DFT results

Formula, Space group, Theory, Result
Al2Ni2Ge, #164, DFT-HSE06, single-crystal elastic constant C33 285.8 GPa; single-crystal elastic constant C44 100.5 GPa; VRH Poisson's ratio 0.254; longitudinal sound velocity vl (polycrystalline) 6.671 km s⁻¹; polycrystalline transverse sound velocity 3.834 km s⁻¹; Debye temperature derived from elastic moduli 532.5 K
ScLaP, #139, DFT-PBEsol, single-crystal elastic constant C33 123.2 GPa; single-crystal elastic constant C44 23.23 GPa; VRH Poisson's ratio 0.321; longitudinal sound velocity vl (polycrystalline) 4.679 km s⁻¹; polycrystalline transverse sound velocity 2.401 km s⁻¹; Debye temperature derived from elastic moduli 283.2 K
PtZrS3Te, #156, rVV10, single-crystal elastic constant C33 42.21 GPa; single-crystal elastic constant C44 10.14 GPa; VRH Poisson's ratio 0.278
Sn3Ba4O10, #139, DFT-PBEsol, single-crystal elastic constant C33 236.5 GPa; single-crystal elastic constant C44 61.93 GPa; VRH Poisson's ratio 0.264; longitudinal sound velocity vl (polycrystalline) 5.711 km s⁻¹; polycrystalline transverse sound velocity 3.236 km s⁻¹; Debye temperature derived from elastic moduli 435.4 K
PtTaSr, #129, DFT-HSE06, single-crystal elastic constant C33 78.35 GPa; single-crystal elastic constant C44 26.79 GPa; VRH Poisson's ratio 0.315; longitudinal sound velocity vl (polycrystalline) 3.377 km s⁻¹; polycrystalline transverse sound velocity 1.755 km s⁻¹; Debye temperature derived from elastic moduli 198.1 K
AlIn2NAs2, #156, DFT-PBEsol, single-crystal elastic constant C33 145.0 GPa; single-crystal elastic constant C44 26.94 GPa; VRH Poisson's ratio 0.321; empirically estimated Vickers hardness 4.562 GPa; longitudinal sound velocity vl (polycrystalline) 4.638 km s⁻¹; polycrystalline transverse sound velocity 2.381 km s⁻¹
Mo7Nb, #139, DFT-PBEsol, single-crystal elastic constant C33 473.9 GPa; single-crystal elastic constant C44 99.46 GPa; VRH Poisson's ratio 0.304; longitudinal sound velocity vl (polycrystalline) 6.475 km s⁻¹; polycrystalline transverse sound velocity 3.435 km s⁻¹; Debye temperature derived from elastic moduli 457.7 K
ordered Cs2S0.5Se0.5, #166, DFT-PBEsol, single-crystal elastic constant C33 21.30 GPa; single-crystal elastic constant C44 6.89 GPa; VRH Poisson's ratio 0.326; longitudinal sound velocity vl (polycrystalline) 2.378 km s⁻¹; polycrystalline transverse sound velocity 1.208 km s⁻¹; Debye temperature derived from elastic moduli 113.4 K
MoTiGeC3, #156, DFT-PBEsol, single-crystal elastic constant C33 248.0 GPa; single-crystal elastic constant C44 57.56 GPa; VRH Poisson's ratio 0.342; longitudinal sound velocity vl (polycrystalline) 7.028 km s⁻¹; polycrystalline transverse sound velocity 3.447 km s⁻¹; Debye temperature derived from elastic moduli 497.1 K
PtPd5, #123, DFT-r2SCAN, single-crystal elastic constant C33 224.5 GPa; single-crystal elastic constant C44 64.70 GPa; VRH Poisson's ratio 0.398; longitudinal sound velocity vl (polycrystalline) 4.365 km s⁻¹; polycrystalline transverse sound velocity 1.797 km s⁻¹; Debye temperature derived from elastic moduli 245.7 K
HfY2P3, #139, DFT-PBEsol, "single-crystal elastic constant C33 280.2 GPa; single-crystal elastic constant C44 53.03 GPa; direction-averaged Drude plasma frequency 4.518 eV; free-carrier plasma energy in the ab plane 4.493 eV; ħω_p,c 4.567 eV; directionally averaged resistivity–mean free path product 19.57 10⁻¹⁶ Ω m²"
Zn2TaTi3, #164, DFT-PBEsol, "single-crystal elastic constant C33 249.8 GPa; single-crystal elastic constant C44 52.60 GPa; direction-averaged Drude plasma frequency 3.139 eV; free-carrier plasma energy in the ab plane 3.037 eV; ħω_p,c 3.335 eV; directionally averaged resistivity–mean free path product 11.55 10⁻¹⁶ Ω m²"
AlCuBe2S4, #121, DFT-PBEsol, single-crystal elastic constant C33 146.0 GPa; single-crystal elastic constant C44 65.25 GPa; VRH Poisson's ratio 0.279; longitudinal sound velocity vl (polycrystalline) 7.217 km s⁻¹; polycrystalline transverse sound velocity 3.996 km s⁻¹; Debye temperature derived from elastic moduli 525.3 K
AlTiSc2O, #123, DFT-HSE06, single-crystal elastic constant C33 264.3 GPa; single-crystal elastic constant C44 77.88 GPa; VRH Poisson's ratio 0.249; longitudinal sound velocity vl (polycrystalline) 7.612 km s⁻¹; polycrystalline transverse sound velocity 4.401 km s⁻¹; Debye temperature derived from elastic moduli 581.5 K
SnPdBaSi2, #107, DFT-HSE06, single-crystal elastic constant C33 116.7 GPa; single-crystal elastic constant C44 46.08 GPa; VRH Poisson's ratio 0.269; longitudinal sound velocity vl (polycrystalline) 4.552 km s⁻¹; polycrystalline transverse sound velocity 2.558 km s⁻¹; Debye temperature derived from elastic moduli 301.2 K
Al3Pd2Nb, #123, DFT-PBEsol, "single-crystal elastic constant C33 184.2 GPa; single-crystal elastic constant C44 102.2 GPa; direction-averaged Drude plasma frequency 4.912 eV; free-carrier plasma energy in the ab plane 4.736 eV; ħω_p,c 5.246 eV; directionally averaged resistivity–mean free path product 13.85 10⁻¹⁶ Ω m²"